Calculated properties

r²SCAN+rVV10 run on P63/mmc Co(10-10) on P4/nmm LaOF(001), fit 3 finished: shortest nearest-neighbor distance across the interface = 1.96 Å, potential step due to the interface dipole = 0.119 eV